Calculated properties

We ran PBEsol at r²SCAN's lattice on a complex of substitutional S and interstitial C (S(C)–C(i)) in C (carbon) in Fd-3m (charge +2, C1 symmetry, local vibrational mode: the 3rd highest of 3 found about its light atoms, mostly of atoms other than the defect's C) and found that its mode frequency (harmonic) is 1476 cm-1.
When a complex of C incorporated on the O sublattice and Si incorporated on the Hf sublattice (C(O)–Si(Hf)) in baddeleyite-type hafnium dioxide (O site with Hf coordination number 4 and average bond distance 2.20 Å, supercell moment 0 μB for charge 0, 1 μB for charge -1) is calculated with DD-r²SCAN (remark: it has rearranged away from the named sites; one charge is never the lowest (negative U); a lower electronic state was found; one vibration describes it poorly; the carrier changes its orbital on the way; from an extrapolated curve; such barriers missed their lab check, and real ones can be far lower), the classical activation energy for electron capture at charge 0, from the CC diagram is 0.00 eV.
We ran HSE on Cu on B's site in BN in F-43m (net spin 3 μB at charge +1 and 2 μB at charge 0) and found that its (+/0) defect level above the top of the valence band is 0.70 eV and its (+/0) defect level below the bottom of the conduction band is 5.09 eV.
When the vapor-phase elimination of atomic Br from TaCl2Br3 to give TaCl2Br2 is calculated with CCSD(T)//ωB97X-D3(BJ) (remark: not checked against measurements), the ΔE_diss(0 K) is 2.85 eV.
We ran HISS on an interfacial N dangling bond backed by three Ga, with F added, in Al2SiO5/GaN(0001) (in the GaN, 1.2 Å away from interface 2 with Al2SiO5, nitrogen face (000-1)) (remark: one site in one model; the site was built around H, so may be tight; a lower structure may be missing; not checked against measurements) and found that its Eb(F) at constant q = 0 (vs. free F atom, Eb > 0 means bound) is 2.54 eV and its binding energy relative to an isolated F atom (positive if bound) with the Fermi level at the valence band maximum of GaN is 2.54 eV.
When an O atom (bonded to 1 In, 1 Ga and 1 Zn; 3.52 Å from the defect) at an O vacancy holding one H (charge +1; as H on metal; the missing O was bonded to 3 In; nearest metals In at 2.0 Å, In at 2.5 Å, In at 3.2 Å, In at 3.3 Å and Ga at 3.5 Å) in a-In–Ga–Zn–O with cation ratio In:Ga:Zn = 3:2:1 is calculated with LAK on r²SCAN geometries (remark: such values missed their lab check; a learned potential made the glass), the NQCC C_Q for ¹⁷O is 4.57 MHz.
When a (100) slab of the tetragonal P42/nmc polymorph of Hf0.5Zr0.5O2 between short-circuited Pt(110) capacitor plates (8 cation planes thick, ordered alloy, clamped to the polar phase's lattice, pseudocubic indices, fourfold axis in the plane along the polar phase's long axis, fcc Pt strained to fit the film, abrupt single-domain model) is calculated with PBEsol with a finer k-mesh on r²SCAN+rVV10 geometries (remark: not checked against measurements; the electrode is strained by up to 5.7%; an electrode reconstructed; an electrode reconstructed in the reference capacitor), the energy measured from that of the same MIM capacitor with a polar film is 31 meV per formula unit.
We ran RPBE//rev-vdW-DF2 on the reaction Co(iPr-dad)2* → Co(iPr-dad)* + iPr-dad* on Co/Si-terminated CoSi(100) precovered with 5.1 Cl per nm² (1.56 nm² cell, iPr-dad: 1,4-diisopropyl-1,4-diazabutadiene) (remark: the barrier may be far too high, as the path may not begin at the reactant's lowest pose; the surface itself rearranges; the layer rearranges into a higher form than its reference, and a lower one may exist; a lower path may have been missed; DFT didn't follow the whole path) and found that its apparent activation energy relative to the gas-phase reactant is 4.01 eV.
When ZrO2 in the monoclinic P21/c structure, Mg content 3.12% of cation sites, oxygen-vacancy content 1.56% compensating and 3.12% uncompensated, per oxygen site (σ = 0, single SQS configuration, Zr31MgO61) is calculated with r²SCAN (remark: not checked against measurements), the energy difference from the polar Pca2_1 phase, E − E(Pca2_1) is -41.4 meV per formula unit.
When an O atom (bonded to 3 In and 1 Zn; 3.93 Å from the defect) at interstitial H (charge -1; as a hydroxyl; nearest metals Ga at 2.6 Å, In at 2.7 Å, In at 2.7 Å, Zn at 2.8 Å and Zn at 2.8 Å) in a-In–Ga–Zn–O with cation ratio In:Ga:Zn = 3:1:2 is calculated with HSE06 on r²SCAN geometries (remark: such values missed their lab check; a learned potential made the glass; metals trap two of the electrons, and in HSE06 such forms are almost never as stable as charge +1; includes a lasting rearrangement of the glass), the NQCC C_Q for ¹⁷O is -1.73 MHz.
When Mg incorporated on the Ta sublattice (Mg(Ta)) in Ta4N5 in I4/m is calculated with PBEsol on r²SCAN geometries (remark: not checked against measurements), the dissolution energy of Mg with elemental bulk Mg and Ta as reference states is 0.62 eV.
We ran r²SCAN molecular dynamics on a recoiling As atom in AlAs in F-43m (bonded to 4 Al, 144-atom cell at 0 K, kicked along [-0.2 -1 -0.57], 29° from pointing at a bonded neighbour, on a line that passes 1.2 Å from the Al atom 2.1 Å ahead) (remark: not checked against measurements; from the kinematics of one head-on collision with a free atom) and found that its kinematic threshold energy Eth of incident Xe ions for any lasting lattice damage is 30.7 eV and its E_min of electrons to transfer Ed (any surviving defect) is 608 keV.
When the gas-phase dissociation Y(NH2)(OiPr)2 → Y(OiPr)2 + NH2 is calculated with r²SCAN-D4//ωB97X-D3(BJ) (remark: not checked against measurements), the ΔE_diss(0 K) is 3.81 eV.
We ran transition-state theory on HSE06-D3(BJ)//r²SCAN+rVV10 with a CCSD(T) cluster correction on the reaction Si-H* + AlMe3 → Si-AlMe2* + CH4 (ligand exchange on a hydrogen-ended surface) on 4H-SiC(0001), with one H on each top Si atom (cell area 0.98 nm²) (remark: not checked against measurements; on the hexagonally stacked one of this polytype's two terraces) and found that its base-10 logarithm of the forward reaction rate constant (s⁻¹) from the adsorbed complex at 300 °C is -4.8 and its base-10 logarithm of the forward reaction rate constant (s⁻¹) from the adsorbed complex at 400 °C is -2.3.
We ran ωB97X-D3(BJ) on gaseous Fe(cod) (name: (1,5-cyclooctadiene)iron) and found that its shortest Fe–C bond length (central atom to ligand) is 2.018 angstrom and its longest Fe–C distance from the central atom to a ligand is 2.023 angstrom.
We ran HSE06//r²SCAN+rVV10 on an adsorbed Ni monomer on ML 1T-HfSe2 (remark: the same calculation in r2SCAN+rVV10 missed its lab check on barriers) and found that its hopping diffusion barrier E_hop along the lowest-barrier direction is 0.943 eV.